{"formula": "B2 Ni1 Ti2", "sg": "P4/mbm", "case": "iron-for-nickel substitution, 1 out of 8", "xc": "r2SCAN", "lattice constant a [Å]": 5.535, "lattice constant c [Å]": 3.373, "mean distance from the doped site to its 4 nearest neighbours [Å]": 2.235, "change in volume per atom [%]": -0.090}
{"formula": "Ti2ZnN", "sg": "P63/mmc", "case": "Ru substituting for Zn, 1 in 8", "xc": "r2SCAN", "lattice constant a [Å]": 2.980, "lattice constant c [Å]": 13.37, "mean distance from the doped site to its 12 nearest neighbours [Å]": 2.861, "change in volume per atom [%]": -1.148}
{"formula": "Ba2 In1 Pt4 Sn1", "sg": "P-3m1", "xc": "r2SCAN", "lattice constant a [Å]": 4.624, "lattice constant c [Å]": 11.20, "density [g/cm³]": 10.32, "mean distance to the nearest neighbour [Å]": 2.853, "shortest distance between two atoms [Å]": 2.713}
{"formula": "Ca2Pd4AgSb3", "sg": "P-4m2", "case": "In substituting for Pd (site 1 of 3), 12.5% In", "xc": "r2SCAN", "lattice constant a [Å]": 4.422, "lattice constant c [Å]": 11.42, "mean distance from the doped site to its 4 nearest neighbours [Å]": 2.860, "change in volume per atom [%]": 2.063}
{"formula": "CaTaAs2", "sg": "R-3m", "case": "Si substituting for As, 1 in 14", "xc": "r2SCAN", "lattice constant a [Å]": 3.781, "lattice constant c [Å]": 20.45, "mean distance from the doped site to its 6 nearest neighbours [Å]": 2.735, "change in volume per atom [%]": 0.035}
{"formula": "Co3 Ir3 Nb1 W1", "sg": "Amm2", "case": "manganese-for-cobalt substitution (site 2 of 2), 1 out of 12", "xc": "r2SCAN", "lattice constant a [Å]": 4.326, "lattice constant b [Å]": 5.430, "lattice constant c [Å]": 9.210, "mean distance from the doped site to its 12 nearest neighbours [Å]": 2.679, "change in volume per atom [%]": 0.626}
{"formula": "La1 Ti2 Zn9", "sg": "R-3m", "xc": "r2SCAN", "lattice constant a [Å]": 5.196, "lattice constant c [Å]": 24.98}
{"formula": "Ti1 W1", "sg": "I4/mmm", "case": "hafnium-for-titanium substitution (14-fold site), 1 out of 16", "xc": "r2SCAN", "lattice constant a [Å]": 4.513, "lattice constant c [Å]": 12.83, "mean distance from the doped site to its 14 nearest neighbours [Å]": 2.978, "change in volume per atom [%]": 0.807}